Calculated properties

- Fe₂Rh₅Zn (space group I4/mmm, no. 139): r2SCAN with spin–orbit coupling magnetocrystalline anisotropy K 0.65 MJ/m³, magnetic anisotropy energy (MAE) 0.22 meV per magnetic atom
- Sc₂MnRu₅B₂ (space group P4/mbm, no. 127): r2SCAN with spin–orbit coupling magnetocrystalline anisotropy K -0.15 MJ/m³, magnetic anisotropy energy (MAE) -0.12 meV per magnetic atom
- TiVCu (space group P4/nmm, no. 129): r2SCAN with spin–orbit coupling magnetocrystalline anisotropy K 0.012 MJ/m³, magnetic anisotropy energy (MAE) 0.0033 meV per magnetic atom
- MgFeRh₂C (space group P4/mmm, no. 123): r2SCAN with spin–orbit coupling magnetocrystalline anisotropy K 0.88 MJ/m³, magnetic anisotropy energy (MAE) 0.35 meV per magnetic atom
- D019 trinickel aluminide: r2SCAN with spin–orbit coupling magnetocrystalline anisotropy K 0.25 MJ/m³, magnetic anisotropy energy (MAE) 0.022 meV per magnetic atom
- Cr₂S₃ (chromium(III) sulfide) (space group R3̄c, no. 167): r2SCAN with spin–orbit coupling magnetocrystalline anisotropy K -0.050 MJ/m³, magnetic anisotropy energy (MAE) -0.013 meV per magnetic atom
- Ti₁₂CuZn₃ (space group P4/mmm, no. 123): r2SCAN with spin–orbit coupling magnetocrystalline anisotropy K 0.0001 MJ/m³, magnetic anisotropy energy (MAE) 0.00 meV per magnetic atom
- MnGaGe (space group I4/mmm): r2SCAN with spin–orbit coupling magnetocrystalline anisotropy K -0.57 MJ/m³, magnetic anisotropy energy (MAE) -0.17 meV per magnetic atom
- Ni14PtAl (space group Amm2): r2SCAN with spin–orbit coupling magnetocrystalline anisotropy K 0.30 MJ/m³, magnetic anisotropy energy (MAE) 0.024 meV per magnetic atom, anisotropy field Ba 1.2 T, κ (magnetic hardness) 0.96, theoretical maximum energy product 81 kJ/m³
- ZrMn2Al5 (space group I4/mmm): r2SCAN with spin–orbit coupling magnetocrystalline anisotropy K 0.20 MJ/m³, magnetic anisotropy energy (MAE) 0.078 meV per magnetic atom, anisotropy field Ba 0.97 T, κ (magnetic hardness) 0.96, theoretical maximum energy product 56 kJ/m³
- MnTaS₄ (space group C2/m, no. 12): r2SCAN with spin–orbit coupling magnetocrystalline anisotropy K 0.048 MJ/m³, magnetic anisotropy energy (MAE) 0.035 meV per magnetic atom, anisotropy field Ba 0.32 T, κ (magnetic hardness) 0.64, theoretical maximum energy product 29 kJ/m³
- FeRh4Ir (space group Pmmm): r2SCAN with spin–orbit coupling magnetocrystalline anisotropy K 0.63 MJ/m³, magnetic anisotropy energy (MAE) 0.32 meV per magnetic atom
- ZnCrN₂ (space group Pna2₁, no. 33): r2SCAN with spin–orbit coupling magnetocrystalline anisotropy K 0.043 MJ/m³, magnetic anisotropy energy (MAE) 0.012 meV per magnetic atom, anisotropy field Ba 0.21 T, κ (magnetic hardness) 0.45, theoretical maximum energy product 51 kJ/m³
- CrTaO4 (space group C2/m): r2SCAN with spin–orbit coupling magnetocrystalline anisotropy K 0.18 MJ/m³, magnetic anisotropy energy (MAE) 0.084 meV per magnetic atom
- Sc4MnRu3 (space group I4/mmm): r2SCAN with spin–orbit coupling magnetocrystalline anisotropy K 0.13 MJ/m³, magnetic anisotropy energy (MAE) 0.11 meV per magnetic atom
- V₂MnPd₉ (space group P4/mmm, no. 123): r2SCAN with spin–orbit coupling magnetocrystalline anisotropy K 0.084 MJ/m³, magnetic anisotropy energy (MAE) 0.031 meV per magnetic atom